Formula  System  Theory  Remark  ε_∞,⊥  ε_∞ parallel to c
wurtzite AlN containing 8.33 at.% yttrium relative to total cations  σ = 0, single SQS configuration, Al44Y4N48  r²SCAN+rVV10  this method missed its lab check  4.46  4.63
wurtzite ZnO with Ca on 8.33% of the cation sites  (0001) film at 0% biaxial strain, one quasi-random Zn44Ca4O48 cell  PBEsol  the same calculation in r2SCAN+rVV10 missed its lab check  4.86  4.94
wurtzite Al0.83Sc0.17N with Gd on 8.33% of the cation sites  stress-free, one quasi-random Al36Sc8Gd4N48 cell  r²SCAN  the same calculation in r2SCAN+rVV10 missed its lab check  4.90  5.08
wurtzite AlN with B on 4.17% of the cation sites  (0001) film at 0% biaxial strain, one quasi-random Al46B2N48 cell  r²SCAN+rVV10  this method missed its lab check  4.23  4.42
wurtzite AlN with Y on 33.3% of the cation sites  stress-free, one quasi-random Al32Y16N48 cell  PBEsol  the same calculation in r2SCAN+rVV10 missed its lab check  5.67  5.78
(Zn, Hf)-codoped w-GaN with Zn on 25% and Hf on 25% of cation sites  σ = 0, single SQS configuration, Ga24Zn12Hf12N48  LDA  the same calculation in r2SCAN+rVV10 missed its lab check  6.64  6.85
wurtzite AlN with Zn on 8.33% of the cation sites and Ti on 8.33% of the cation sites  (0001) film at 0% biaxial strain, one quasi-random Al40Zn4Ti4N48 cell  PBEsol  the same calculation in r2SCAN+rVV10 missed its lab check  5.12  5.60
(Mg, W)-codoped w-AlN with Mg on 25% and W on 8.33% of cation sites  σ = 0, single SQS configuration, Al32Mg12W4N48  r²SCAN+rVV10  this method missed its lab check  4.98  5.22
wurtzite GaN with Ti on 12.5% of the cation sites and compensating vacancies on 4.17% of the cation sites  stress-free, one quasi-random Ga40Ti6N48 cell  r²SCAN+rVV10  this method missed its lab check  5.66  5.82
wurtzite Al0.83Sc0.17N containing 12.5 at.% lutetium relative to total cations  σ = 0, single SQS configuration, Al34Sc8Lu6N48  PBEsol  the same calculation in r2SCAN+rVV10 missed its lab check  5.33  5.63
wurtzite Al0.83Sc0.17N containing 8.33 at.% lutetium relative to total cations  σ = 0, single SQS configuration, Al36Sc8Lu4N48  r²SCAN+rVV10  this method missed its lab check  4.81  5.03
wurtzite Al0.67Sc0.33N with Y on 16.7% of the cation sites  (0001) film at +2% biaxial strain, one quasi-random Al24Sc16Y8N48 cell  r²SCAN  the same calculation in r2SCAN+rVV10 missed its lab check  5.42  5.68
wurtzite GaN containing 33.3 at.% gadolinium relative to total cations  (0001) film, ε_xx = ε_yy = -1%, single SQS cell (Ga32Gd16N48)  LDA  the same calculation in r2SCAN+rVV10 missed its lab check  6.73  6.78
wurtzite GaN with Mg on 4.17% of the cation sites and Zr on 4.17% of the cation sites  stress-free, one quasi-random Ga44Mg2Zr2N48 cell  LDA  the same calculation in r2SCAN+rVV10 missed its lab check  5.77  5.96
(Li, Sc)-codoped w-ZnO with Li on 25% and Sc on 25% of cation sites  σ = 0, single SQS configuration, Zn24Li12Sc12O48  HSE06  the same calculation in r2SCAN+rVV10 missed its lab check  3.46  3.52
wurtzite ZnO with Na on 16.7% of the cation sites and Al on 16.7% of the cation sites  stress-free, one quasi-random Zn32Na8Al8O48 cell  LDA  the same calculation in r2SCAN+rVV10 missed its lab check  4.18  4.27